First-principles data

| crystal | case | method | result |
|---|---|---|---|
| cod adsorbed on Al/Cu-terminated θ-CuAl2(101) | cod: 1,5-cyclooctadiene | rev-vdW-DF2 | zero-point energy change on adsorption 0.01 eV; net Bader charge on the adsorbate -0.05 e; work function change on adsorption (one adsorbate per 1.41 nm²) -0.56 eV; highest harmonic wavenumber of the adsorbate 3031 cm-1 |
| chd adsorbed on Al/Ru-terminated RuAl(110) | chd: 1,3-cyclohexadiene | rev-vdW-DF2 | zero-point energy change on adsorption 0 eV; net Bader charge on the adsorbate -0.45 e; work function change on adsorption (one adsorbate per 1.01 nm²) -0.68 eV; highest harmonic wavenumber of the adsorbate 3050 cm-1 |